According to r2SCAN, LaNi3Ge2 (P63/mmc) (remark: metallic, and in good metals electrons carry most of the heat) has a bulk over shear modulus of 3.20, a longitudinal sound speed of 4.76 km/s, a transverse sound speed of 2.24 km/s, a mean sound speed of 2.52 km/s, a Debye temperature of 296 K and a minimum lattice thermal conductivity of 0.80 W/(m K).
According to r2SCAN, Ta₂OsB₂ (P4/mnc) (remark: metallic, and in good metals electrons carry most of the heat) has a bulk over shear modulus of 1.78, a longitudinal sound speed of 5.92 km/s, a transverse sound speed of 3.36 km/s, a mean sound speed of 3.73 km/s, a Debye temperature of 488 K and a minimum lattice thermal conductivity of 1.4 W/(m K).
According to r2SCAN, Mg₄Ag₅Bi (P4/mmm) (remark: metallic, and in good metals electrons carry most of the heat) has a bulk over shear modulus of 3.36, a longitudinal sound speed of 3.65 km/s, a transverse sound speed of 1.68 km/s, a mean sound speed of 1.90 km/s, a Debye temperature of 210 K and a minimum lattice thermal conductivity of 0.54 W/(m K).
According to r2SCAN, CaY₂Cu₂Al₇ (R3̄m) (remark: metallic, and in good metals electrons carry most of the heat) has a bulk over shear modulus of 1.31, a longitudinal sound speed of 6.64 km/s, a transverse sound speed of 4.08 km/s, a mean sound speed of 4.51 km/s, a Debye temperature of 507 K and a minimum lattice thermal conductivity of 1.2 W/(m K).
At the r2SCAN level, Cs₂ZnRu(CN)₆ (Fm3̄m) shows a bulk over shear modulus of 6.09, a longitudinal sound speed of 4.79 km/s, a transverse sound speed of 1.76 km/s, a mean sound speed of 2.00 km/s, a Debye temperature of 224 K and a minimum lattice thermal conductivity of 0.66 W/(m K).
According to r2SCAN, Nb₅Al₃ (I4/mcm) (remark: metallic, and in good metals electrons carry most of the heat) has a bulk over shear modulus of 2.47, a longitudinal sound speed of 6.19 km/s, a transverse sound speed of 3.17 km/s, a mean sound speed of 3.55 km/s, a Debye temperature of 410 K and a minimum lattice thermal conductivity of 1.0 W/(m K).
At the r2SCAN level, Ca₄TbO(BO₃)₃ (Cm) shows a bulk over shear modulus of 2.46, a longitudinal sound speed of 6.66 km/s, a transverse sound speed of 3.42 km/s, a mean sound speed of 3.83 km/s, a Debye temperature of 493 K and a minimum lattice thermal conductivity of 1.4 W/(m K).
At the r2SCAN level, Hf₄Cu₂AsP (Pm) (remark: metallic, and in good metals electrons carry most of the heat) shows a bulk over shear modulus of 1.68, a longitudinal sound speed of 4.96 km/s, a transverse sound speed of 2.85 km/s, a mean sound speed of 3.17 km/s, a Debye temperature of 368 K and a minimum lattice thermal conductivity of 0.90 W/(m K).
According to r2SCAN, Sc₄CN (P2/m) (remark: metallic, and in good metals electrons carry most of the heat) has a bulk over shear modulus of 2.06, a longitudinal sound speed of 6.79 km/s, a transverse sound speed of 3.69 km/s, a mean sound speed of 4.11 km/s, a Debye temperature of 477 K and a minimum lattice thermal conductivity of 1.2 W/(m K).
At the r2SCAN level, ZnGeF₆ (R3̄) shows a bulk over shear modulus of 1.02, a longitudinal sound speed of 4.31 km/s, a transverse sound speed of 2.81 km/s, a mean sound speed of 3.08 km/s, a Debye temperature of 402 K and a minimum lattice thermal conductivity of 1.1 W/(m K).
According to r2SCAN, Rh₂IrGa₈ (C2/m) (remark: metallic, and in good metals electrons carry most of the heat) has a bulk over shear modulus of 2.63, a longitudinal sound speed of 4.62 km/s, a transverse sound speed of 2.32 km/s, a mean sound speed of 2.60 km/s, a Debye temperature of 309 K and a minimum lattice thermal conductivity of 0.82 W/(m K).
At the r2SCAN+rVV10 level, MoTeS (R3m) shows a bulk over shear modulus of 1.40, a longitudinal sound speed of 3.88 km/s, a transverse sound speed of 2.35 km/s, a mean sound speed of 2.59 km/s, a Debye temperature of 279 K and a minimum lattice thermal conductivity of 0.62 W/(m K).